r²SCAN+rVV10 gives Pt3Te5Se (P31m) a total magnetic moment per atom of 0.00 μB per atom. r²SCAN+rVV10 gives LiVMoO6 (C2/m) a total magnetic moment per atom of 0.00 μB per atom. r2SCAN predicts that PbBa3N (Pm-3m, No. 221) (remark: the magnetic order is undecided) has a total magnetic moment per atom of 0.14 μB per atom. r2SCAN gives HgIr2As2 (I4/mmm, No. 139) a total magnetic moment per atom of 0.00 μB per atom. r2SCAN gives Hg2Nb9N8 (R3m) a total magnetic moment per atom of 0.00 μB per atom. HSE06 predicts that CsIr(SO4)2 (P-3) has a total magnetic moment per atom of 0.00 μB per atom. LDA predicts that Al2Zn3Zr (P4/mmm, No. 123) has a total magnetic moment per atom of 0.00 μB per atom. r2SCAN predicts that LiBiSe2 (R-3m) has a total magnetic moment per atom of 0.00 μB per atom. r2SCAN gives Nb2TiYS6 (P6_322, No. 182) a total magnetic moment per atom of 0.00 μB per atom. r²SCAN+rVV10 gives BiLi3O3 (R-3, No. 148) a total magnetic moment per atom of 0.00 μB per atom. optB86b-vdW predicts that Bi2Te3 (Pnma, No. 62) has a total magnetic moment per atom of 0.00 μB per atom. r2SCAN predicts that cubic RbCdF3 (Pm-3m) has a total magnetic moment per atom of 0.00 μB per atom. r2SCAN predicts that Ta2TiB6 (R-3m, No. 166) has a total magnetic moment per atom of 0.00 μB per atom. HSE06 gives Ni4Bi7AsO24 (P2/c, No. 13) a total magnetic moment per atom of 0.00 μB per atom. r2SCAN gives CaTi4Sn3O12 (P4mm) a total magnetic moment per atom of 0.00 μB per atom. r2SCAN gives GaMo4Ta (Cmmm, No. 65) a total magnetic moment per atom of 0.00 μB per atom. PBEsol predicts that PtNb3C2 (P6_3/mmc, No. 194) has a total magnetic moment per atom of 0.00 μB per atom. r2SCAN gives B2 CoGa (Pm-3m) a total magnetic moment per atom of 0.00 μB per atom. r2SCAN predicts that BeTa4Si3As4 (Amm2, No. 38) has a total magnetic moment per atom of 0.00 μB per atom. r2SCAN predicts that Zr3SrN4 (R-3m, No. 166) has a total magnetic moment per atom of 0.00 μB per atom. r2SCAN predicts that InMgBa (P4/nmm, No. 129) has a total magnetic moment per atom of 0.00 μB per atom. r²SCANh gives ordered CuIn0.5Al0.5S2 (I-4, No. 82) a total magnetic moment per atom of 0.00 μB per atom. r2SCAN gives SrCa3Hf4O12 (Pmc21) a total magnetic moment per atom of 0.00 μB per atom. r²SCAN+rVV10 predicts that UH2P2O6 (P-3m1, No. 164) has a total magnetic moment per atom of 0.00 μB per atom.